The reaction Ru(PhEt)(Et-chd) → RuC16H22(H)* (in which its Ru-C bond parts, with what it took from the surface in brackets; Ru(PhEt)(Et-chd) = (1-ethyl-1,4-cyclohexadiene)(ethylbenzene)ruthenium) on SiO2(101) in the α-cristobalite phase functionalized with Si-H groups at 4.9 nm⁻² (lateral cell area: 1.63 nm²) was studied in HSE06-D3(BJ)//r²SCAN+rVV10 (remark: r2SCAN+rVV10 missed its lab check on barriers; a lower path may exist), where its activation energy from the adsorbed state equals 1.71 eV and its transition-state energy referenced to the reactants at infinite separation equals 0.89 eV.
The reaction Ru(tmm)(CO)3 → Ru(tmm)(CO)2* + CO* (Ru(tmm)(CO)3 = tricarbonyl(trimethylenemethane)ruthenium) at a full inhibitor layer of octylphosphonic acid (bound by OctPO3H2 → PC8H18O3* + ½ H2; 5.0 per nm²), less one molecule per cell, on bare TiN(100) (1.78 nm² cell, gas at 10 Pa) was studied in transition-state theory on optB88-vdW//r²SCAN+rVV10 (remark: not checked against measurements; from a constrained structure, not a true saddle; its electronic state is in doubt; the final products' energy is unknown; with estimated vibrations), where its log10 of the net rate per site in s⁻¹ at 150 °C, ignoring competing reactions equals -36.6, its log10 of the net rate per site in s⁻¹ at 250 °C, ignoring competing reactions equals -30.0 and its log10 of the net rate per site in s⁻¹ at 350 °C, ignoring competing reactions equals -25.6.
The reaction [C4H9S]* + Hf(NMe2)4 → NMe2* + [C4H9S]Hf(NMe2)3 (Hf(NMe2)4 = tetrakis(dimethylamido)hafnium) at a full inhibitor layer of butanethiol (bound by BuSH + OH* → C4H9S* + H2O; 5.8 per nm²) on hydroxylated hexagonal La2O3(0001), with 10.0 OH per nm² (1.20 nm² cell, gas at 10 Pa) was studied in transition-state theory on optB88-vdW//r²SCAN+rVV10 (remark: not checked against measurements; from a constrained structure, not a true saddle; the slab has a lower form; the surface has many forms, and lower ones may exist; with estimated vibrations), where its Arrhenius activation energy of the reaction from the adsorbed state at 250 °C equals 9.95 eV, its log10 k_fwd (k_fwd in s⁻¹, adsorbed reactant) at 250 °C equals -88.6 and its log10 of the reactive sticking coefficient at 250 °C equals -100.6.
Within optB88-vdW//r²SCAN+rVV10, the reaction O-[C3H9Si]* + MoO2Cl2 → O-MoOCl2(O[C3H9Si])* at a full inhibitor layer of (dimethylamino)trimethylsilane (bound by SiMe3(NMe2) + H* → SiC3H9* + C2H7N; 2.3 per nm²), less one molecule per cell, on rutile SnO2(110), hydroxylated (terminal OH: 4.7 nm⁻², bridging OH: 4.7 nm⁻²) (lateral cell area: 1.29 nm²) (remark: not checked against measurements; a structure isn't fully relaxed; from a constrained structure, not a true saddle; sensitive to the slab's thickness) is found to have a transition-state energy referenced to the reactants at infinite separation of 0.90 eV and an activation energy from the adsorbed state of 1.74 eV.
(2,4-dimethylpentadienyl)(ethylcyclopentadienyl)ruthenium adsorbed on a full inhibitor layer of butanethiol (bound by BuSH → C4H9S* + ½ H2; 6.1 per nm²), less one molecule per cell, on clean Cu(111) (lateral cell area: 1.48 nm²) was studied in transition-state theory on optB88-vdW//r²SCAN+rVV10 (remark: not checked against measurements; with estimated vibrations), where its 150 °C rate constant for desorption as the intact molecule, as log10(k/s⁻¹) equals 10.2, its 250 °C rate constant for desorption as the intact molecule, as log10(k/s⁻¹) equals 11.9 and its 350 °C rate constant for desorption as the intact molecule, as log10(k/s⁻¹) equals 13.0.
Within transition-state theory on r²SCAN+rVV10, HfCl4 adsorbed on a full inhibitor layer of phenylphosphonic acid (bound by PhPO3H2 + OH* → PC6H5O3* + H* + H2O; 3.3 per nm²) on amorphous HfO2 with 6.7 OH per nm² (1.19 nm² cell) (remark: not checked against measurements; it binds more strongly between the inhibitors; one patch of a glass that a learned potential made; rates may be too high at low temperature; with estimated vibrations) is found to have an Arrhenius E_des for intact molecular desorption at 250 °C of 1.08 eV, a log10(A_des / s⁻¹) for molecular desorption at 250 °C of 18.8, a 150 °C rate constant for desorption as the intact molecule, as log10(k/s⁻¹) of 5.8, a 250 °C rate constant for desorption as the intact molecule, as log10(k/s⁻¹) of 8.3 and a 350 °C rate constant for desorption as the intact molecule, as log10(k/s⁻¹) of 10.0.
The reaction C7H18NSi* + H2O → SiMe3(NEt2) + OH* at a full inhibitor layer of (diethylamino)trimethylsilane (bound by SiMe3(NEt2) → SiC7H18N* + ½ H2; 2.0 per nm²) on clean W(110) (supercell area 1.48 nm², p_gas = 10 Pa) was studied in transition-state theory on rev-vdW-DF2//r²SCAN+rVV10 (remark: r2SCAN+rVV10 missed its lab check on layers' densities and losses; the loss may only thin the layer), where its log10 of the net rate per site in s⁻¹ at 150 °C, ignoring competing reactions equals -7.7, its log10 of the net rate per site in s⁻¹ at 250 °C, ignoring competing reactions equals -5.9, its log10 of the net rate per site in s⁻¹ at 350 °C, ignoring competing reactions equals -4.6 and its log10 of the net rate per site in s⁻¹ at 450 °C, ignoring competing reactions equals -3.7.
Within transition-state theory on rev-vdW-DF2//r²SCAN+rVV10, the reaction [C6H5N]H* + MoO2Cl2 → [C6H5N]MoOCl2(OH)* at a full inhibitor layer of aniline (bound by aniline + OH* → C6H6N* + H2O; 3.6 per nm²) on Co native oxide surface model: wurtzite CoO(0001), 5.7 OH/nm², all bridging (supercell area 1.40 nm², p_gas = 10 Pa) (remark: not checked against measurements; an unconfirmed saddle; its electronic state is in doubt; this method nearly closes the oxide's gap; with estimated vibrations) is found to have a log10 k_fwd (k_fwd in s⁻¹, adsorbed reactant) at 400 °C of -4.3.